{"formula": "cubic perovskite RbCdF3", "xc": "DFT (r2SCAN)", "mean Bader effective charge QB of Rb [e]": 0.91, "mean Bader effective charge QB of Cd [e]": 1.50, "mean Bader effective charge QB of F [e]": -0.80}